Computed values

Calculations on the gas-phase ligand exchange SiH2I2 + Al(N(CH3)2)3 → SiHI2N(CH3)2 + AlH(N(CH3)2)2 with PW6B95-D3(BJ)//ωB97X-D3(BJ) (remark: not checked against measurements) yield an enthalpy of reaction at 298 K of 4.7 kJ mol⁻¹.
With CCSD(T)//ωB97X-D3(BJ), we obtain for the homogeneous gas reaction Al(CH3)2Cl + SiHCl → Al(SiHClCH3)(CH3)Cl (bond insertion) an enthalpy of reaction at 298 K of -185.0 kJ mol⁻¹.
With ωB97M-V//ωB97X-D3(BJ), we obtain for gas-phase ligand exchange between TaHCl4 and AlH3 to form TaH2Cl3 and AlH2Cl (remark: not checked against measurements) an enthalpy of reaction at 298 K of -21.4 kJ mol⁻¹, a Gibbs free energy of the products relative to the reactants at 100 °C and 1 bar of -27.7 kJ mol⁻¹, a Gibbs free energy of the products relative to the reactants at 200 °C and 1 bar of -29.5 kJ mol⁻¹, a Gibbs free energy of the products relative to the reactants at 300 °C and 1 bar of -31.2 kJ mol⁻¹ and a Gibbs free energy of the products relative to the reactants at 400 °C and 1 bar of -32.9 kJ mol⁻¹.
With r2SCAN-D4//ωB97X-D3(BJ), we obtain for the protonolysis reaction Ta(OH)2Cl3(g) + H2O(g) → Ta(OH)3Cl2(g) + HCl(g) (remark: the same calculation in ωB97M-V missed its lab check on transition metals' reaction enthalpies) an enthalpy of reaction at 298 K of -0.1 kJ mol⁻¹.
Calculations on the gas-phase silylation MoF6 + Si2Cl6 → Mo(SiCl3)F5 + SiCl3F with CCSD(T)//ωB97X-D3(BJ) (remark: not checked against measurements) yield an enthalpy of reaction at 298 K of -68.1 kJ mol⁻¹.
Calculations on the gas-phase protolysis Ni(CH2CHCH2)Cp + (CH3)3CNH2 → Ni((CH3)3CNH)Cp + CH3CHCH2 with ωB97M-V//ωB97X-D3(BJ) (remark: this method missed its lab check on transition metals' reaction enthalpies) yield an enthalpy of reaction at 298 K of 37.3 kJ mol⁻¹, a Gibbs free energy of the products relative to the reactants at 100 °C and 1 bar of 25.3 kJ mol⁻¹, a Gibbs free energy of the products relative to the reactants at 200 °C and 1 bar of 22.9 kJ mol⁻¹, a Gibbs free energy of the products relative to the reactants at 300 °C and 1 bar of 20.8 kJ mol⁻¹ and a Gibbs free energy of the products relative to the reactants at 400 °C and 1 bar of 18.8 kJ mol⁻¹.
Calculations on the gas-phase addition Nb((CH3)3CN)(N(CH3)2)3 + BCl3 → Nb(BCl2NC(CH3)3)(N(CH3)2)3Cl with PW6B95-D3(BJ)//ωB97X-D3(BJ) (remark: not checked against measurements; a species has a lower, rearranged form) yield an enthalpy of reaction at 298 K of -157.5 kJ mol⁻¹.
Calculations on gas-phase protolytic ligand exchange between RhCl(PF3)2 and CH3CH(CH3)OH forming Rh(CH3CH(CH3)O)(PF3)2 and HCl with PW6B95-D3(BJ)//ωB97X-D3(BJ) (remark: the same calculation in ωB97M-V missed its lab check on transition metals' reaction enthalpies) yield an enthalpy of reaction at 298 K of 76.4 kJ mol⁻¹.
With r2SCAN-D4//ωB97X-D3(BJ), we obtain for the protonolysis reaction NbF2I3(g) + HI(g) → NbFI4(g) + HF(g) (remark: the same calculation in ωB97M-V missed its lab check on transition metals' reaction enthalpies) an enthalpy of reaction at 298 K of 53.2 kJ mol⁻¹.
Calculations on the protonolysis reaction BBr3(g) + CH3C(O)OH(g) → BBr2OC(CH3)(O)(g) + HBr(g) with ωB97M-V//ωB97X-D3(BJ) yield an enthalpy of reaction at 298 K of -31.0 kJ mol⁻¹, a Gibbs free energy of the products relative to the reactants at 100 °C and 1 bar of -27.4 kJ mol⁻¹, a Gibbs free energy of the products relative to the reactants at 200 °C and 1 bar of -26.1 kJ mol⁻¹, a Gibbs free energy of the products relative to the reactants at 300 °C and 1 bar of -24.8 kJ mol⁻¹ and a Gibbs free energy of the products relative to the reactants at 400 °C and 1 bar of -23.6 kJ mol⁻¹.
Calculations on the gas-phase insertion WBr5 + SiCl2 → W(SiBrCl2)Br4 with PW6B95-D3(BJ)//ωB97X-D3(BJ) (remark: the same calculation in ωB97M-V missed its lab check on transition metals' reaction enthalpies; strong spin-orbit coupling is left out; the bond is only partly broken in the product) yield an enthalpy of reaction at 298 K of -165.0 kJ mol⁻¹.
Calculations on the gas-phase abstraction reaction between Sb(N(CH3)2)3 and hydrogen atoms producing Sb(CH3NCH2)(N(CH3)2)2 plus H2 with ωB97M-V//ωB97X-D3(BJ) yield an enthalpy of reaction at 298 K of -56.6 kJ mol⁻¹, a Gibbs free energy of the products relative to the reactants at 100 °C and 1 bar of -68.2 kJ mol⁻¹, a Gibbs free energy of the products relative to the reactants at 200 °C and 1 bar of -71.6 kJ mol⁻¹, a Gibbs free energy of the products relative to the reactants at 300 °C and 1 bar of -75.2 kJ mol⁻¹ and a Gibbs free energy of the products relative to the reactants at 400 °C and 1 bar of -78.9 kJ mol⁻¹.
Calculations on the gas-phase ligand exchange Cu(P(CH3)3)(acac) + SiH3N(CH3)2 → Cu(N(CH3)2)(P(CH3)3) + SiH3OC(CH3)(CHC(CH3)(O)) (acac: acetylacetonate) with r2SCAN-D4//ωB97X-D3(BJ) (remark: not checked against measurements) yield an enthalpy of reaction at 298 K of 121.8 kJ mol⁻¹.
Calculations on the gas-phase reaction between SiH2Cl2 and atomic Br yielding SiHCl2 and HBr by abstraction with ωB97M-V//ωB97X-D3(BJ) yield an enthalpy of reaction at 298 K of 27.7 kJ mol⁻¹, a Gibbs free energy of the products relative to the reactants at 100 °C and 1 bar of 15.3 kJ mol⁻¹, a Gibbs free energy of the products relative to the reactants at 200 °C and 1 bar of 11.9 kJ mol⁻¹, a Gibbs free energy of the products relative to the reactants at 300 °C and 1 bar of 8.5 kJ mol⁻¹ and a Gibbs free energy of the products relative to the reactants at 400 °C and 1 bar of 5.2 kJ mol⁻¹.
With PW6B95-D3(BJ)//ωB97X-D3(BJ), we obtain for the gas-phase abstraction Ru(Me-amd)2(CO)2 + CH3 → Ru(CH3NC(CH2)NCH3)(Me-amd)(CO)2 + CH4 (Me-amd: N,N'-dimethylacetamidinate) (remark: the same calculation in ωB97M-V missed its lab check on transition metals' reaction enthalpies) an enthalpy of reaction at 298 K of -47.5 kJ mol⁻¹.
Calculations on the gas-phase ligand exchange IrH2F4 + BH3 → IrH3F3 + BH2F with PW6B95-D3(BJ)//ωB97X-D3(BJ) (remark: not checked against measurements; a species has a lower, rearranged form; strong spin-orbit coupling is left out; a species is a high-lying quartet, not what would really form) yield an enthalpy of reaction at 298 K of -81.6 kJ mol⁻¹.
With r2SCAN-D4//ωB97X-D3(BJ), we obtain for the gas-phase ligand exchange ScHBr2 + AlH3 → ScH2Br + AlH2Br (remark: not checked against measurements) an enthalpy of reaction at 298 K of 70.5 kJ mol⁻¹.
With ωB97M-V//ωB97X-D3(BJ), we obtain for the gas-phase protolysis Ru(acac)2(CO)2 + HCl → Ru(acac)Cl(CO)2 + Hacac (Hacac: acetylacetone (enol), acac: acetylacetonate) (remark: this method missed its lab check on transition metals' reaction enthalpies) an enthalpy of reaction at 298 K of 68.5 kJ mol⁻¹, a Gibbs free energy of the products relative to the reactants at 100 °C and 1 bar of 44.0 kJ mol⁻¹, a Gibbs free energy of the products relative to the reactants at 200 °C and 1 bar of 36.9 kJ mol⁻¹, a Gibbs free energy of the products relative to the reactants at 300 °C and 1 bar of 29.9 kJ mol⁻¹ and a Gibbs free energy of the products relative to the reactants at 400 °C and 1 bar of 23.0 kJ mol⁻¹.
With ωB97M-V//ωB97X-D3(BJ), we obtain for the protonolysis reaction Mo(CH3O)2Cl3(g) + CH3OH(g) → Mo(CH3O)3Cl2(g) + HCl(g) (remark: this method missed its lab check on transition metals' reaction enthalpies) an enthalpy of reaction at 298 K of 3.8 kJ mol⁻¹, a Gibbs free energy of the products relative to the reactants at 100 °C and 1 bar of 12.1 kJ mol⁻¹, a Gibbs free energy of the products relative to the reactants at 200 °C and 1 bar of 14.5 kJ mol⁻¹, a Gibbs free energy of the products relative to the reactants at 300 °C and 1 bar of 16.8 kJ mol⁻¹ and a Gibbs free energy of the products relative to the reactants at 400 °C and 1 bar of 19.0 kJ mol⁻¹.
With PW6B95-D3(BJ)//ωB97X-D3(BJ), we obtain for the protonolysis reaction SiH2Cl2(g) + CH3SH(g) → SiH2ClSCH3(g) + HCl(g) an enthalpy of reaction at 298 K of 31.0 kJ mol⁻¹.
With PW6B95-D3(BJ)//ωB97X-D3(BJ), we obtain for the protonolysis reaction TiHBr3(g) + H2(g) → TiH2Br2(g) + HBr(g) (remark: the same calculation in ωB97M-V missed its lab check on transition metals' reaction enthalpies) an enthalpy of reaction at 298 K of 190.5 kJ mol⁻¹.
With PBE0-D3(BJ)//ωB97X-D3(BJ), we obtain for the gas-phase reaction Hf(N(CH3)2)3Cp + cyclo[NHSiH2NHSiH2] → Hf(NHSiH2NHSiH2N(CH3)2)(N(CH3)2)2Cp (second reactant: a molecular model of a silazane ring of two Si; surface modeled: silicon nitride) (remark: not checked against measurements; a structure keeps a stray imaginary mode) an enthalpy of reaction at 298 K of -124.7 kJ mol⁻¹.
With r2SCAN-D4//ωB97X-D3(BJ), we obtain for the homogeneous gas reaction in which PtCl2(CO) oxidatively adds HF to afford PtHCl2F(CO) (remark: the same calculation in ωB97M-V missed its lab check on transition metals' reaction enthalpies; a species has a lower, rearranged form) an enthalpy of reaction at 298 K of 32.9 kJ mol⁻¹.
With r2SCAN-D4//ωB97X-D3(BJ), we obtain for CrO2Cl2(g) + (CH3)3CNH2(g) → CrO2((CH3)3CNH)Cl(g) + HCl(g) (remark: the same calculation in ωB97M-V missed its lab check on transition metals' reaction enthalpies) an enthalpy of reaction at 298 K of -9.3 kJ mol⁻¹.
With PBE0-D3(BJ)//ωB97X-D3(BJ), we obtain for SiBr4 + SiH2Cl2 → SiHCl2SiBr3 + HBr (silylation, gas phase) (remark: not checked against measurements) an enthalpy of reaction at 298 K of 66.7 kJ mol⁻¹.
With ωB97M-V//ωB97X-D3(BJ), we obtain for the gas-phase abstraction Al(CH3CH(CH3)O)(CH3)2 + F → Al(CH3C(CH3)O)(CH3)2 + HF an enthalpy of reaction at 298 K of -175.0 kJ mol⁻¹, a Gibbs free energy of the products relative to the reactants at 100 °C and 1 bar of -182.9 kJ mol⁻¹, a Gibbs free energy of the products relative to the reactants at 200 °C and 1 bar of -185.3 kJ mol⁻¹, a Gibbs free energy of the products relative to the reactants at 300 °C and 1 bar of -187.8 kJ mol⁻¹ and a Gibbs free energy of the products relative to the reactants at 400 °C and 1 bar of -190.3 kJ mol⁻¹.